* single B atom adsorbed on bare Ge(100) in the p(2×2) asymmetric-dimer reconstruction: rev-vdW-DF2 (remark: the same calculation in r2SCAN+rVV10 missed its lab check on barriers; the adatom is metastable, as it's lower once it enters or rearranges the surface; it may sink or react before it hops) hopping diffusion barrier in the second easiest direction 0.634 eV